DFT results

crystal  symmetry  system  functional  result
HgCd5Se2Te4  P3m1  -  PET-OMat-S (machine-learned potential)  second-order elastic constant C44 11.77 GPa; Poisson's ratio (Voigt–Reuss–Hill average) 0.336; vL (polycrystal) 3.071 km s⁻¹; polycrystalline transverse sound velocity 1.526 km s⁻¹; Debye temperature from elastic constants 156.9 K
GeSi5  P3m1, No. 156  -  GFN1-xTB (tight binding)  second-order elastic constant C44 39.33 GPa; Poisson's ratio (Voigt–Reuss–Hill average) 0.273; Vickers hardness HV from an empirical formula 6.701 GPa; vL (polycrystal) 7.337 km s⁻¹; polycrystalline transverse sound velocity 4.099 km s⁻¹; Debye temperature from elastic constants 482.5 K
CuAu-ordered InGaP2  P-4m2  -  GFN1-xTB (tight binding)  second-order elastic constant C44 42.30 GPa; Poisson's ratio (Voigt–Reuss–Hill average) 0.302; Vickers hardness HV from an empirical formula 4.981 GPa; vL (polycrystal) 5.227 km s⁻¹; polycrystalline transverse sound velocity 2.785 km s⁻¹; Debye temperature from elastic constants 320.9 K
TiZn2  Fd-3m, No. 227  -  DFT-LDA  second-order elastic constant C44 95.70 GPa; max. atomic spin moment ms 0.711 μB; Poisson's ratio (Voigt–Reuss–Hill average) 0.243; vL (polycrystal) 6.214 km s⁻¹; polycrystalline transverse sound velocity 3.621 km s⁻¹; Debye temperature from elastic constants 497.1 K
CsF4Lu  R-3m, No. 166  using the RbLuF4 cell parameters  PET-MAD-S 1.6 (machine-learned potential)  second-order elastic constant C44 33.82 GPa; Poisson's ratio (Voigt–Reuss–Hill average) 0.363; vL (polycrystal) 4.249 km s⁻¹; polycrystalline transverse sound velocity 1.971 km s⁻¹; Debye temperature from elastic constants 260.6 K
HfN3TaV  P3m1, No. 156  -  PET-OMat-S (machine-learned potential)  second-order elastic constant C44 167.1 GPa; Poisson's ratio (Voigt–Reuss–Hill average) 0.316; vL (polycrystal) 5.807 km s⁻¹; polycrystalline transverse sound velocity 3.012 km s⁻¹; Debye temperature from elastic constants 458.7 K
Ga4SSe2Te  P3m1, No. 156  -  PET-MAD-S 1.6+D3(BJ) (machine-learned potential)  second-order elastic constant C44 10.48 GPa
CaO6Sn2Zn  R3, No. 146  -  rigid-ion Morse (force field)  second-order elastic constant C44 48.69 GPa; Poisson's ratio (Voigt–Reuss–Hill average) 0.296; vL (polycrystal) 5.980 km s⁻¹; polycrystalline transverse sound velocity 3.220 km s⁻¹; Debye temperature from elastic constants 464.1 K